Simulation summary

MACE-MPA-0 (machine-learned potential) run on Mg5Y3 (space group Cmmm), neutral Mg vacancy (site 2 of 3), 32-atom cell, Y-rich finished: formation energy E_f = 1.06 eV
r2SCAN meta-GGA run on trigonal In5AlP4Sb2 (space group P3m1), neutral antisite aluminum on the antimony sublattice (AlSb) (site 2 of 2), 36-atom cell, μi = μi(pure element) (remark: doubtful) finished: formation energy E_f = 1.17 eV
mBEEF run on monoclinic Mg3GeSi4N8 (space group C2), neutral antisite magnesium on the silicon sublattice (MgSi) (site 2 of 3), 32-atom cell, μi = μi(pure element) (remark: doubtful: it includes the strain energy of another functional's geometry) finished: formation energy E_f = 0.20 eV
PET-OMat-S (machine-learned potential) run on rhombohedral Hf6TiC7 (space group R-3m), neutral hydrogen interstitial defect (H_i), 42-atom cell, μi = μi(pure element) finished: formation energy E_f = 0.36 eV
TM run on cubic CaRh3O4 (space group Pm-3n), neutral antisite calcium on the rhodium sublattice (CaRh), 32-atom cell, μi = μi(pure element) (remark: doubtful: it includes the strain energy of another functional's geometry) finished: formation energy E_f = -2.57 eV
HSE06 hybrid DFT run on monoclinic Ta2NbWSi8 (space group P2/m), neutral antisite niobium on the tantalum sublattice (NbTa) (site 2 of 2), 24-atom cell, μi = μi(pure element) (remark: doubtful: it includes the strain energy of another functional's geometry) finished: formation energy E_f = -0.18 eV
r2SCAN+D3(BJ) run on monoclinic NbW3S7Se (space group Cm), neutral sulfur self-interstitial (S_i), 24-atom cell, μi = μi(pure element) (remark: doubtful: the cells may differ in a second way, such as a distortion that only some of them made, so their differences needn't come from the stated change) finished: formation energy E_f = 2.51 eV
PET-OMAD-S (machine-learned potential) run on tetragonal Mg2ScSn (space group P4/mmm), neutral tin vacancy (VSn), 32-atom cell, μi = μi(pure element) finished: formation energy E_f = 2.78 eV
DFT (PBEsol) run on Ca2Zn7Al (space group P-4m2), neutral Zn vacancy (site 3 of 5), 30-atom cell, from the pure elements finished: formation energy E_f = 1.38 eV
DFT (PBEsol) run on trigonal TaSn2 (space group P3_112), neutral tin vacancy (VSn), supercell size: 27 atoms, chemical potential limit: Ta-rich finished: formation energy E_f = 1.18 eV
r2SCAN-L run on Ta10Ge5Si (space group F222), neutral Ta vacancy (11-fold site), 32-atom cell, from the pure elements (remark: doubtful: it includes the strain energy of another functional's geometry) finished: formation energy E_f = 2.08 eV
PBEsol+D3(BJ) run on SrSnO3 (space group P21/m), neutral H interstitial, 30-atom cell, from the pure elements (remark: doubtful: it includes the strain energy of another functional's geometry) finished: formation energy E_f = 0.35 eV
HSE06 hybrid DFT run on tetragonal AuSn3Sb2 (space group I4/mmm), neutral gold vacancy (VAu), 30-atom cell, μi = μi(pure element) (remark: doubtful: it includes the strain energy of another functional's geometry) finished: formation energy E_f = 0.85 eV
r2SCAN+D3(BJ)-ATM run on triclinic Zr5N2 (space group P-1), neutral oxygen interstitial defect (O_i), supercell size: 28 atoms, chemical potential limit: N-rich finished: formation energy E_f = -5.65 eV
MACE-MPA-0 (machine-learned potential) run on rhombohedral Zr3TiNb3N8 (space group R-3m), neutral zirconium vacancy (VZr), 30-atom cell, μi = μi(pure element) finished: formation energy E_f = 3.20 eV
TM run on Ti3Cu2Al (space group P4/mmm), neutral Al vacancy, 24-atom cell, from the pure elements (remark: doubtful: it includes the strain energy of another functional's geometry) finished: formation energy E_f = 3.61 eV
DFT-LDA run on triclinic SnSi6C (space group P1), neutral carbon vacancy (VC), 32-atom cell, μi = μi(pure element) (remark: doubtful: it includes the strain energy of another functional's geometry) finished: formation energy E_f = -0.73 eV
SevenNet-0 (machine-learned potential) run on orthorhombic Sn2GeSiO8 (space group Imm2), neutral fluorine interstitial defect (F_i), 36-atom cell, μi = μi(pure element) finished: formation energy E_f = 0.70 eV
mBEEF run on Hf4NbZn5 (space group P4/mmm), neutral Hf vacancy (next to 5 Hf, 1 Nb and 8 Zn), 40-atom cell, from the pure elements (remark: doubtful: it includes the strain energy of another functional's geometry) finished: formation energy E_f = 1.84 eV
LAK run on monoclinic Ba5SnS6 (space group C2/m), neutral barium self-interstitial (Ba_i), 36-atom cell, μi = μi(pure element) (remark: doubtful: it includes the strain energy of another functional's geometry) finished: formation energy E_f = 0.39 eV
DFT (PBEsol) run on rhombohedral Mg4RhPd2Ag (space group R-3m), neutral palladium vacancy (VPd), 32-atom cell, μi = μi(pure element) finished: formation energy E_f = 1.61 eV
r2SCAN+SOC run on cubic RuPtZnAl (space group F-43m), neutral antisite zinc on the ruthenium sublattice (ZnRu), 32-atom cell, μi = μi(pure element) (remark: doubtful) finished: formation energy E_f = 0.42 eV
r2SCAN+rVV10 run on CaSnBr4 (space group C2/m), neutral Ca interstitial, 36-atom cell, from the pure elements finished: formation energy E_f = -2.08 eV
GAM run on orthorhombic InGa2P3 (space group Pmn2_1), neutral antisite indium on the gallium sublattice (InGa) (site 2 of 2), 24-atom cell, μi = μi(pure element) finished: formation energy E_f = 0.69 eV
PET-OMat-S (machine-learned potential) run on tetragonal Pd4Cu3As (space group I4/mmm), neutral copper vacancy (VCu) (next to 4 As, 2 Cu and 8 Pd), 32-atom cell, μi = μi(pure element) finished: formation energy E_f = 0.33 eV
r2SCAN+SOC run on hexagonal Pt2Pd7 (space group P-62m), neutral antisite platinum on the palladium sublattice (PtPd) (11-fold site), supercell size: 27 atoms, chemical potential limit: Pd-rich (remark: doubtful: it includes the strain energy of another functional's geometry) finished: formation energy E_f = -0.27 eV
PET-OMat-S (machine-learned potential) run on monoclinic Ti5Ru8Al3 (space group P2/m), neutral ruthenium vacancy (VRu) (next to 6 Ru and 8 Ti), 32-atom cell, μi = μi(pure element) finished: formation energy E_f = 2.63 eV
vdW-DF2 run on Pt5Cu (space group P4/mmm), neutral C interstitial, 24-atom cell, Pt-rich (remark: doubtful: it includes the strain energy of another functional's geometry) finished: formation energy E_f = 3.40 eV
HSE06 hybrid DFT run on hexagonal La3HfSb5 (space group P6_3/mcm), neutral lanthanum vacancy (VLa), 36-atom cell, μi = μi(pure element) (remark: doubtful: it includes the strain energy of another functional's geometry) finished: formation energy E_f = 4.65 eV
r2SCAN meta-GGA run on tetragonal Ba3CaF8 (space group I4/mmm), neutral barium vacancy (VBa) (site 1 of 2), 24-atom cell, μi = μi(pure element) finished: formation energy E_f = 14.56 eV
TM run on orthorhombic indium titanate (space group Cmcm), neutral titanium vacancy (VTi), 32-atom cell, μi = μi(pure element) (remark: doubtful: it includes the strain energy of another functional's geometry) finished: formation energy E_f = 12.67 eV
DFT-LDA run on trigonal MoRuIrO6 (space group P3m1), neutral hydrogen interstitial defect (H_i), 36-atom cell, μi = μi(pure element) (remark: doubtful: it includes the strain energy of another functional's geometry) finished: formation energy E_f = 0.41 eV